Calculated properties

* monolayer SiS (SnS type), homogeneous switching at fixed cell, TS geometry: r2SCAN+rVV10 (remark: not checked against measurements) shortest Si-S distance (Si with 5 neighbors) 2.23 Å, longest Si-S distance (Si with 5 neighbors) 3.38 Å, shortest Si-S distance (Si with 3 neighbors) 2.22 Å, longest Si-S distance (Si with 3 neighbors) 2.37 Å